Calculated properties

- Nb2C (diniobium carbide) (#62), (010) surface plane, thickness t = 7.7 Å: PET-OMAD-S (machine-learned potential) surface energy σ 3.10 J/m²